Computed values

Sc2CoSi2 (space group C2/m); r2SCAN; energy of formation: -0.8 eV per atom
Hg7Si12O24(10-11) surface (space group No. 191); r2SCAN (remark: perhaps lowered by a distortion); surface energy: 1.2 J/m²